When the band of the umbrella of CH3 bonded to three Mo (one mode per cell) at the reacting site after the step Pt(MeCp)Me3 → Pt(MeCp)Me2* + Me* on pristine Mo(110) (1.1 nm² cell) is calculated with rev-vdW-DF2 (remark: such values missed their lab check in r2SCAN+rVV10; other bonds also changed, which the equation doesn't show; the product may have lower forms), the harmonic vibrational wavenumber ν̃ is 1258 1/cm.
When the recoil ejection of HfF from the surface of rearranged form of amorphous HfO2 with F, then modified (O replaced by 2 F: 3.3 per nm²) (kick along the outward normal to the group HfF as a whole, which has 6 Hf-F bonds to the surface and whose Hf lies 1.82 Å below the highest atom, 1.19 nm² cell at 0 K) is calculated with r2SCAN+rVV10 on r2SCAN geometries (remark: not checked against measurements; a learned potential made the glass), the energy to remove a neutral HfF fragment to infinity without any relaxation is 22.72 eV.